DFT results

[Ta(HPO4)(OH)4(H2O)]⁻ in aqueous solution, octahedral, singlet, ligand bound by 1 phosphoryl O, protonated at phosphoryl O; ligand, in any protonation state: phosphate / B3LYP-D4/C-PCM with no outer waters / bond length from Ta to the ligand's phosphoryl O: 2.006 Å / shortest distance from Ta to a coordinated hydroxide oxygen: 1.925 Å / maximum Ta–O bond length to a hydroxide ligand: 2.007 Å / Ta–O(H2O) bond length: 2.270 Å